Computed values

When Ba2Pt2Cu (space group Immm) is calculated with DFT (r2SCAN), the states at Fermi level with spin-orbit coupling is 0.36 per eV per atom.
We ran r²SCAN+rVV10 on AuTe2Br (space group Cm) and found that its states at Fermi level with spin-orbit coupling is 0.08 per eV per atom.
When Zr2VPtN (space group P4/mmm) is calculated with DFT (r2SCAN), the states at Fermi level with spin-orbit coupling is 0.15 per eV per atom and the cohesive energy with spin-orbit coupling is 6.38 eV/atom.
When ordered Ta2.5Nb2.5Mo (space group C2/m) is calculated with DFT (r2SCAN), the states at Fermi level with spin-orbit coupling is 1.13 per eV per atom.
When TaV4Al3 (space group Pmmm) is calculated with DFT (r2SCAN), the states at Fermi level with spin-orbit coupling is 0.52 per eV per atom and the cohesive energy with spin-orbit coupling is 4.82 eV/atom.
We ran DFT (r2SCAN) on Hf2GeAs3 (space group P-4m2) and found that its states at Fermi level with spin-orbit coupling is 0.29 per eV per atom.
When Y2InBi (space group Cmcm) is calculated with r²SCAN+rVV10, the states at Fermi level with spin-orbit coupling is 0.49 per eV per atom.
When HfAgZn11 (space group C2/m) is calculated with DFT (r2SCAN), the states at Fermi level with spin-orbit coupling is 0.20 per eV per atom.